Compound & Symmetry & Theory & Result \\
\hline
IrLa3Pt2 & C2/m, No. 12 & DFT (r2SCAN) & volume 26.1 Å³/atom \\
La3GeSb & Cmcm & r²SCAN+rVV10 & bulk modulus 48 GPa \\
AcNaO6Ti2 & Imm2, No. 44 & r²SCAN shifted to the HSE06 gap & onset of direct absorption at 1 per μm 3.70 eV; computed onset above band gap 0.21 eV; onset of direct absorption at 10 per μm 4.06 eV; direct absorption at 589 nm 0.00 per μm; efficiency of an ideal solar cell 0.5 μm thick by direct absorption 0.7 % \\
MgZr4In & Cmmm & DFT (r2SCAN) & plasma frequency 3.37 eV; rms Fermi velocity 3.47 ×10⁵ m/s; resistivity times mean free path 16.2 ×10⁻¹⁶ Ω m²; lowest plasma frequency 2.46 eV; highest plasma frequency 3.76 eV; resistivity times mean free path along best axis 12.6 ×10⁻¹⁶ Ω m² \\
Mo6NbW & P4/mmm, No. 123 & DFT (r2SCAN) & shear modulus 123 GPa; Young's modulus 320 GPa; Poisson ratio 0.30; density 11.1 g/cm³; hydrostatic bulk modulus 265 GPa; universal anisotropy index 0.26 \\
GeHfZn2 & P4/mmm, No. 123 & DFT (r2SCAN) & interband ε2 (0.5 eV) 19; interband ε2 (0.75 eV) 15; interband ε2 (1 eV) 14; interband ε2 (1.25 eV) 13; interband ε2 (1.5 eV) 14; interband ε2 (2 eV) 20 \\
NP2Sc6 & P21/c, No. 14 & DFT (r2SCAN) & colour CIELAB (L*) 67; colour CIELAB (a*) 1; colour CIELAB (b*) 8; colour CIELAB (C*) 8 \\
Na3La3PaS8 & R-3m & r²SCAN+rVV10 shifted to the HSE06 gap & computed onset above band gap 0.19 eV; onset of direct absorption at 10 per μm 4.57 eV; direct absorption at 589 nm 1.4 per μm; efficiency of an ideal solar cell 0.5 μm thick by direct absorption 19.8 % \\
ordered Cs1.5K0.5NaBi & P3m1, No. 156 & r²SCAN+rVV10 & volume 44.8 Å³/atom \\
H2KS2Tl & I4/m, No. 87 & DFT (r2SCAN) & hole mass (in the ab plane) 0.77 m_e; hole mass (along c) 1.0 m_e \\
BaCu2HfSe4 & I222, No. 23 & r²SCAN+rVV10 & electron mass (along a) 0.47 m_e; electron mass (along c) 0.57 m_e; electron mass (along b) 0.81 m_e \\
GeRuY2 & Amm2, No. 38 & DFT (r2SCAN) & elastic constant (C44) 42.4 GPa; elastic constant (C55) 39.1 GPa; elastic constant (C66) 48.0 GPa \\
Cs2Mg3ScF12 & R-3m & DFT (r2SCAN) & mean Bader charge (Cs) 0.95 e; mean Bader charge (Mg) 1.79 e; mean Bader charge (Sc) 2.25 e; mean Bader charge (F) -0.79 e \\
BaIn2Sn3 & C2/m & DFT (r2SCAN) & reflectance (450 nm) 68 %; reflectance (550 nm) 71 %; reflectance (633 nm) 71 %; reflectance (650 nm) 72 % \\
AsSbSr & P21/m, No. 11 & r²SCAN+rVV10 & formation energy -0.87 eV/atom \\
Cr3GaMg2S8 & R-3m, No. 166 & DFT (r2SCAN) & field gradient Vzz (Mg) 0.029 ×10²¹ V/m²; field gradient's asymmetry (Mg) 0.00; quadrupole coupling size (Mg) 0.140 MHz; highest NQR line (Mg) 0.042 MHz; field gradient Vzz (Ga) -0.84 ×10²¹ V/m²; field gradient's asymmetry (Ga) 0.00 \\
AcAlCaS4 & P21/m, No. 11 & DFT (r2SCAN) & nearest neighbours (Al–S) 2.20 Å; nearest neighbours (Ca–S) 2.85 Å; nearest neighbours (Ac–S) 2.90 Å \\
C13H10BrNO2 & P-1, No. 2 & r²SCAN+rVV10 & energy above hull 267 meV/atom; cohesive energy 5.15 eV/atom; density 1.75 g/cm³ \\
AgMgSe2 & P4/mmm, No. 123 & DFT (r2SCAN) & states at the Fermi level 0.29 per eV per atom \\
La2S9U2 & Pmma, No. 51 & DFT (r2SCAN) & mean Bader basin volume (La) 20.1 Å³; mean Bader basin volume (U) 17.9 Å³; mean Bader basin volume (S) 22.6 Å³ \\
MoPd12Sn3 & P4/mmm, No. 123 & DFT (r2SCAN) & mean Bader basin volume (Mo) 13.8 Å³; mean Bader basin volume (Pd) 16.0 Å³; mean Bader basin volume (Sn) 15.6 Å³ \\
GeLa2Pd5 & I4mm, No. 107 & DFT (r2SCAN) & formation energy -0.80 eV/atom \\
Co2Ga2Hf4In3 & P2/m, No. 10 & DFT (r2SCAN) & nearest neighbours (Co–Ga) 2.58 Å; nearest neighbours (Hf–Co) 2.60 Å; nearest neighbours (Co–In) 2.78 Å; nearest neighbours (In–Ga) 2.87 Å \\
DyRhSn & P-62m, No. 189 & DFT (r2SCAN) & states at the Fermi level 0.58 per eV per atom \\